Simulation summary

compound & system & functional & remark & ECN_av(Ge) & average Ge bond length [Å] & mean Bader charge q$_{B}$ of germanium [e] & mean change of the bond vectors well away from the dopants [Å] \\
\hline
m-ZrO$_{2}$ (-111) slab in vacuum (P21/c, 6 cation layers) & bare, doped with 1 Ge for Zr per 44 Å² cell, dopants in the middle layers & r²SCAN+rVV10 & not checked against measurements & 5.6 & 1.922 & 2.50 & 0.06 \\
polar o-phase (Pca21) Hf$_{0.5}$Zr$_{0.5}$O$_{2}$ (100) film with 6 layers of metal ions and vacuum on both sides & polar axis c, Hf and Zr in alternate planes, 1×2 cell, bare, doped with 1 Ge for Hf per 51 Å² cell, dopants in the outermost cation layer at the face with the lower vacuum level before doping & r²SCAN+rVV10 & not checked against measurements; the doped film is only metastable & 4.0 & 1.795 & 2.40 & 0.01 \\